When the reaction C2H5S* + H* → EtSH at a full inhibitor layer of ethanethiol (bound by EtSH + OH* → C2H5S* + H2O; 4.5 per nm²) on amorphous Al2O3 with 7.2 OH per 100 Å² of surface (1.11 nm² cell) is calculated with transition-state theory on rev-vdW-DF2//r2SCAN+rVV10 (remark: r2SCAN+rVV10 missed its lab check on layers' densities and losses; one patch of a glass that a learned potential made; the slab has a lower form; with estimated vibrations), the Arrhenius activation energy of desorption of the gaseous product (250 °C) is 0.96 eV and the log10 of the rate constant of desorption of the gaseous product in s⁻¹ (250 °C) is 8.0.
We ran transition-state theory on HSE06-D3(BJ)//r2SCAN+rVV10 on the reaction [C4H12NSi]* + Ru(tmm)(CO)3 → [C4H12NSi]Ru(tmm)(CO)2* + CO (Ru(tmm)(CO)3 = tricarbonyl(trimethylenemethane)ruthenium) at a full inhibitor layer of bis(dimethylamino)dimethylsilane (bound by SiMe2(NMe2)2 + H* → SiC4H12N* + C2H7N; 0.7 per nm²) on methylated amorphous SiO2 (a model of SiOCH), with 2.8 Si-CH3 and 1.4 OH per nm² (1.45 nm² cell, gas at 10 Pa) (remark: not checked against measurements; one patch of a glass that a learned potential made; the slab may have a lower form; with estimated vibrations) and found that its Arrhenius activation energy of desorption of the gaseous product (250 °C) is 0.18 eV and its log10 of the rate constant of desorption of the gaseous product in s⁻¹ (250 °C) is 12.3.
When the reaction [C6H6N]* + Hf(MeCp)2Me2 → Me* + [C6H6N]Hf(MeCp)2Me (Hf(MeCp)2Me2 = dimethylbis(methylcyclopentadienyl)hafnium) at a full inhibitor layer of aniline (bound by aniline + OH* → C6H6N* + H2O; 4.2 per nm²), less one molecule per cell, on amorphous HfO2 with 6.7 OH per 100 Å² of surface (1.19 nm² cell, gas at 10 Pa) is calculated with transition-state theory on optB88-vdW//r2SCAN+rVV10 (remark: not checked against measurements; one patch of a glass that a learned potential made; with estimated vibrations), the Arrhenius activation energy of desorption of the gaseous product (250 °C) is 1.44 eV and the log10 of the rate constant of desorption of the gaseous product in s⁻¹ (250 °C) is 6.0.
When the reaction N-H* + TiBr4 → N-TiBr3* + HBr on a-Si3N4 with 4.3 NH2/nm² and 4.3 NH/nm² (1.16 nm² cell, gas at 10 Pa) is calculated with transition-state theory on ωB97M-V//r2SCAN+rVV10 (remark: not checked against measurements; its edge-sharing tetrahedra may be unusually reactive; one patch of a glass that a learned potential made; the adsorbed by-product has given its proton to another atom; the slab has a lower form), the Arrhenius activation energy of desorption of the gaseous product (250 °C) is 0.44 eV and the log10 of the rate constant of desorption of the gaseous product in s⁻¹ (250 °C) is 12.0.